First-principles data

Compound; Space group; Functional; Result
rhenium pentabromide (ReBr5); No. 2; r²SCAN+rVV10; shortest Re–Br bond length 2.40 Å
U3Tl2CsS8; No. 8; r²SCAN+rVV10; "shortest U–S bond length 2.63 Å; shortest Tl–S bond length 2.90 Å; shortest Cs–S bond length 3.33 Å"
KMnP2O8; No. 2; r²SCAN+U; "shortest P–O bond length 1.54 Å; shortest Mn–O bond length 1.87 Å; shortest K–O bond length 2.71 Å"
AuCaBa3; No. 221; r2SCAN meta-GGA; "shortest Ba–Au bond length 3.23 Å; shortest Ba–Ca bond length 4.57 Å"